Crystal & System & Functional & Remark & Molecular adsorption energy (negative if bound) [eV] \\
\hline
clean (110) facet of W & H2O adsorbed on a full inhibitor layer of acetic acid (bound by AcOH → C2H3O2* + ½ H2; 7.4 per nm²), surface cell area 1.48 nm² & rev-vdW-DF2//r2SCAN+rVV10 & r2SCAN+rVV10 missed its lab check on layers' densities and losses & -0.16 \\
amorphous MoO3 with 4.1 OH per nm² (a model of molybdenum's native oxide) & tricarbonyl(trimethylenemethane)ruthenium adsorbed on a full inhibitor layer of (dimethylamino)trimethylsilane (bound by SiMe3(NMe2) + H* → SiC3H9* + C2H7N; 2.7 per nm²), less one molecule per cell,, 1.46 nm² cell & rev-vdW-DF2//r2SCAN+rVV10 & not checked against measurements; a structure isn't fully relaxed; one patch of a glass that a learned potential made & -0.75 \\